Computed values

cubic gallium phosphide, N dopant on a P site complexed with a S dopant on a P site (N(P)–S(P)), charge 0, spin 1/2, about Cs symmetry, nucleus: P with 4 Ga at 2.35 to 2.43 Å, 2.43 Å from the atom with the most spin, mean of 2 alike | DD-PBE0 on HSE06 geometries (remark: this charge is never the stable one; the isotropic part lacks core polarization) | ³¹P Fermi contact hyperfine constant: 102 MHz | b(³¹P) (A∥ = a + 2b): 11.0 MHz
zinc-blende InP (F-43m), Mn on In's site, charge -1, spin 5/2, about Td symmetry, nucleus: P with 4 In at 2.56 Å, 10.55 Å from the atom with the most spin, mean of 12 alike | DD-PBE0 on HSE06 geometries (remark: the isotropic part lacks core polarization) | ³¹P Fermi contact hyperfine constant: 0.86 MHz | b(³¹P) (A∥ = a + 2b): 0.08 MHz